Simulation summary

## hexagonal CuNa₂Cs₃As₂ (#194)
r²SCAN + SOC results
spin-orbit-induced spin splitting in the valence band: 0.00 meV
spin-splitting coefficient αVB: 0.00 eV Å
conduction band spin-splitting energy: 0.00 meV
conduction-band spin-splitting coefficient α: 0.00 eV Å

## AgPdSe2 (R3m)
DFT (r2SCAN) results
unscreened plasma frequency: 3.91 eV
RMS Fermi velocity: 4.35 ×10⁵ m/s
ρ0 × λ: 15.4 ×10⁻¹⁶ Ω m²
ωp,min: 3.79 eV
largest intraband plasma frequency: 4.13 eV
resistivity–mean free path product along the best axis: 13.7 ×10⁻¹⁶ Ω m²